Simulation summary

r²SCAN run on amorphous In-Ga-Zn oxide (In:Ga:Zn = 2:3:1), Ga atom (bonded to 4 O; to 5 O without the defect; 3.54 Å from the defect) at interstitial H (charge -1; as a hydroxyl; nearest metals Ga at 2.4 Å, Ga at 2.5 Å, In at 2.6 Å, Ga at 2.7 Å and In at 2.9 Å) (remark: such values missed their lab check; a learned potential made the glass; it may ionize in a larger cell; metals trap two of the electrons, and in HSE06 such forms are almost never as stable as charge +1; the sign means little, as η is near 1) finished: quadrupole coupling C_Q of ⁷¹Ga = 17.8 MHz, field-gradient asymmetry η = 0.98
r²SCAN run on amorphous indium gallium zinc oxide with an atomic ratio of In:Ga:Zn = 1:4:1, Ga atom (bonded to 4 O at 1.83 to 1.91 Å), defect-free, melt-quenched sample 5 (remark: such values missed their lab check; a learned potential made the glass; the sign means little, as η is near 1) finished: quadrupole coupling C_Q of ⁷¹Ga = -15.4 MHz, field-gradient asymmetry η = 0.93
r²SCAN run on amorphous indium gallium oxide with an atomic In:Ga ratio of 3:1, Ga atom (bonded to 4 O; 3.82 Å from the defect) at an O vacancy (charge +2; the missing O was bonded to 3 In; nearest metals In at 2.2 Å, In at 2.3 Å, In at 2.4 Å, Ga at 3.6 Å and Ga at 3.8 Å) (remark: such values missed their lab check; a learned potential made the glass; includes a lasting rearrangement of the glass) finished: quadrupole coupling C_Q of ⁷¹Ga = -15.2 MHz, field-gradient asymmetry η = 0.44
LAK on r2SCAN geometries run on amorphous Ga-Zn oxide (Ga:Zn = 1:1), Ga atom (neighbours O at 1.81, 1.89 and 1.90 Å; H at 1.62 Å; nearest metal Zn at 3.05 Å; 1.62 Å from the defect) at an O vacancy holding one H (charge +1; as H on metal; the missing O was bonded to 2 Ga and 1 Zn; nearest metals Ga at 1.8 Å, Zn at 2.1 Å, Ga at 2.8 Å, Zn at 2.9 Å and Ga at 3.2 Å) (remark: such values missed their lab check; a learned potential made the glass) finished: quadrupole coupling C_Q of ⁷¹Ga = 14.8 MHz, field-gradient asymmetry η = 0.70
r²SCAN run on amorphous indium gallium oxide with an atomic In:Ga ratio of 2:1, Ga atom (bonded to 6 O; 3.80 Å from the defect) at an O vacancy (charge 0; the missing O was bonded to 4 In; nearest metals In at 1.6 Å, In at 2.2 Å, In at 2.2 Å, In at 2.6 Å and In at 3.6 Å) (remark: such values missed their lab check; a learned potential made the glass) finished: quadrupole coupling C_Q of ⁷¹Ga = -15.8 MHz, field-gradient asymmetry η = 0.33
r²SCAN run on amorphous Ga2O3, Ga atom (bonded to 5 O at 1.85 to 2.10 Å) (the higher in coupling of 2 such), defect-free, quenched sample 7 (remark: such values missed their lab check; a learned potential made the glass) finished: quadrupole coupling C_Q of ⁷¹Ga = -6.2 MHz, field-gradient asymmetry η = 0.60
r²SCAN run on amorphous In-Ga oxide (In:Ga = 1:1), Ga atom (bonded to 4 O at 1.79 to 1.89 Å) (the higher in coupling of 2 such), defect-free, quenched sample 5 (remark: such values missed their lab check; a learned potential made the glass) finished: quadrupole coupling C_Q of ⁷¹Ga = -15.6 MHz, field-gradient asymmetry η = 0.77
HSE06 on r2SCAN geometries run on amorphous gallium zinc oxide with an atomic Ga:Zn ratio of 5:1, Ga atom (bonded to 4 O at 1.82 to 1.87 Å) (the higher in coupling of 2 such), defect-free, melt-quenched sample 7 (remark: such values missed their lab check; a learned potential made the glass) finished: quadrupole coupling C_Q of ⁷¹Ga = 19.3 MHz
HSE06 on r2SCAN geometries run on amorphous indium gallium zinc oxide with an atomic ratio of In:Ga:Zn = 1:3:2, Ga atom (bonded to 4 O at 1.83 to 1.85 Å) (the lower in coupling of 2 such), defect-free, melt-quenched sample 8 (remark: such values missed their lab check; a learned potential made the glass) finished: quadrupole coupling C_Q of ⁷¹Ga = 11.7 MHz
r²SCAN run on amorphous In-Ga oxide (In:Ga = 1:5), Ga atom (bonded to 4 O at 1.79 to 1.88 Å), defect-free, quenched sample 6 (remark: such values missed their lab check; a learned potential made the glass) finished: quadrupole coupling C_Q of ⁷¹Ga = -14.8 MHz, field-gradient asymmetry η = 0.71
LAK on r2SCAN geometries run on amorphous gallium zinc oxide with an atomic Ga:Zn ratio of 2:1, Ga atom (bonded to 4 O; 2.45 Å from the defect) at interstitial H (charge -1; as a hydroxyl; nearest metals Ga at 2.4 Å, Zn at 2.6 Å, Zn at 2.7 Å, Zn at 3.1 Å and Ga at 3.2 Å) (remark: such values missed their lab check; a learned potential made the glass; metals trap two of the electrons; the sign means little, as η is near 1) finished: quadrupole coupling C_Q of ⁷¹Ga = 16.7 MHz
HSE06 on r2SCAN geometries run on amorphous gallium zinc oxide with an atomic Ga:Zn ratio of 1:2, Ga atom (bonded to 4 O; 3.57 Å from the defect) at an O vacancy with one H 4.0 Å away (charge -1; as H on metal; the missing O was bonded to 1 Ga and 2 Zn; the metals nearest to the vacant site are Zn at 1.4 Å, Zn at 1.7 Å, Ga at 2.1 Å, Ga at 3.1 Å and Zn at 3.2 Å) (remark: such values missed their lab check; a learned potential made the glass; metals trap two of the electrons, and in HSE06 such forms are almost never as stable as charge +1) finished: quadrupole coupling C_Q of ⁷¹Ga = 11.2 MHz
LAK on r2SCAN geometries run on amorphous In-Ga oxide (In:Ga = 1:2), Ga atom (bonded to 4 O; 3.85 Å from the defect) at an O vacancy holding one H (charge +1; as H on metal; the missing O was bonded to 3 In and 1 Ga; nearest metals Ga at 1.9 Å, In at 2.1 Å, In at 2.3 Å, In at 2.7 Å and In at 3.6 Å) (remark: such values missed their lab check; a learned potential made the glass; the sign means little, as η is near 1) finished: quadrupole coupling C_Q of ⁷¹Ga = -14.4 MHz
HSE06 on r2SCAN geometries run on amorphous In-Ga-Zn oxide (In:Ga:Zn = 3:2:1), Ga atom (bonded to 4 O at 1.79 to 1.90 Å), defect-free, quenched sample 4 (remark: such values missed their lab check; a learned potential made the glass) finished: quadrupole coupling C_Q of ⁷¹Ga = 23.2 MHz
LAK on r2SCAN geometries run on a-InGaZnO4 obtained at a quenching rate of 270 K ps⁻¹, Ga atom (bonded to 5 O; to 4 O without the defect; 3.98 Å from the defect) at an O vacancy with one H 3.5 Å away (charge -1; as H on metal; the missing O was bonded to 1 In and 3 Zn; the metals nearest to the vacant site are In at 1.6 Å, In at 1.8 Å, Zn at 2.0 Å, Zn at 3.6 Å and In at 3.9 Å) (remark: such values missed their lab check; a learned potential made the glass; metals trap two of the electrons, and in HSE06 such forms are almost never as stable as charge +1; includes a lasting rearrangement of the glass; the sign means little, as η is near 1) finished: quadrupole coupling C_Q of ⁷¹Ga = 19.9 MHz
LAK on r2SCAN geometries run on amorphous In-Ga-Zn oxide (In:Ga:Zn = 3:1:1), Ga atom (bonded to 4 O; 3.69 Å from the defect) at an O vacancy holding two H (charge +2; as one H on metal and a hydroxyl; the missing O was bonded to 4 In; nearest metals In at 2.1 Å, In at 2.5 Å, In at 2.6 Å, In at 3.1 Å and In at 3.7 Å) (remark: such values missed their lab check; a learned potential made the glass; the sign means little, as η is near 1) finished: quadrupole coupling C_Q of ⁷¹Ga = -22.5 MHz